DFT results

| Crystal | Symmetry | Theory | Remark | Result |
|---|---|---|---|---|
| Ba2V2O7 | C2/m | DFT-PBEsol | - | directional harmonic mean hole mass ⟨1/m_h*⟩⁻¹ 2.725 m₀ |
| LaYO2BrI | Imm2, orthorhombic | r2SCAN+D3(BJ)-ATM | - | directional harmonic mean hole mass ⟨1/m_h*⟩⁻¹ 0.859 m₀; excess enthalpy over a mechanical mixture of P4mm Y2O2BrI and P4mm La2O2BrI 13.06 meV/atom |
| RbK3Cu4O4 | Imm2, orthorhombic | DFT-r2SCAN | doubtful | directional harmonic mean hole mass ⟨1/m_h*⟩⁻¹ 0.755 m₀ |
| CsNaZrF6 | P312 | DFT-PBEsol | - | directional harmonic mean hole mass ⟨1/m_h*⟩⁻¹ 2.675 m₀; G_VRH 7.95 GPa; Hill-averaged Young's modulus 20.96 GPa; ν_VRH 0.318; polycrystalline longitudinal elastic wave velocity v_l 3.049 km s⁻¹ |
| FeRhF6 | R-3, rhombohedral | DFT-r2SCAN | doubtful | directional harmonic mean hole mass ⟨1/m_h*⟩⁻¹ 4.430 m₀ |
| KLiZnSe2 | I-4m2, tetragonal | MVS | doubtful | directional harmonic mean hole mass ⟨1/m_h*⟩⁻¹ 0.975 m₀ |
| ScSb3Se2Te4 | Pm, monoclinic | HSE06+D3(BJ) | - | directional harmonic mean hole mass ⟨1/m_h*⟩⁻¹ 0.148 m₀ |
| Ga4SeSTe4 | P1 | vdW-DF-cx | - | directional harmonic mean hole mass ⟨1/m_h*⟩⁻¹ 0.306 m₀ |
| PbB2HfS6 | R-3, rhombohedral | DFT (LDA) | - | directional harmonic mean hole mass ⟨1/m_h*⟩⁻¹ 0.532 m₀ |
| SrMg5N2Sb2 | I4/mmm, tetragonal | DFT-HSE06 | - | directional harmonic mean hole mass ⟨1/m_h*⟩⁻¹ 0.164 m₀ |
| Rb2ZrClI2Br3 | Fmm2, orthorhombic | DFT-PBEsol | - | directional harmonic mean hole mass ⟨1/m_h*⟩⁻¹ 0.808 m₀; highest Γ-point phonon frequency of the simulation cell 306.4 cm⁻¹ |
| Ba4BiCl5 | Immm, orthorhombic | DFT (LDA) | - | directional harmonic mean hole mass ⟨1/m_h*⟩⁻¹ 0.464 m₀ |
| Al2SSeTe | Cm | DFT-r2SCAN | - | directional harmonic mean hole mass ⟨1/m_h*⟩⁻¹ 0.758 m₀ |
| YLuV2Se8 | I-4, tetragonal | DFT-r2SCAN | - | directional harmonic mean hole mass ⟨1/m_h*⟩⁻¹ 1.084 m₀; highest Γ-point phonon frequency of the simulation cell 347.8 cm⁻¹ |
| HgInAlTe4 | I-4 | DFT-PBEsol | - | directional harmonic mean hole mass ⟨1/m_h*⟩⁻¹ 0.171 m₀; G_VRH 14.69 GPa; Hill-averaged Young's modulus 37.42 GPa; elastic modulus C11 40.51 GPa; elastic modulus C12 16.78 GPa |
| NaBaAgHfSe4 | I-4 | DFT-PBEsol | - | directional harmonic mean hole mass ⟨1/m_h*⟩⁻¹ 0.620 m₀ |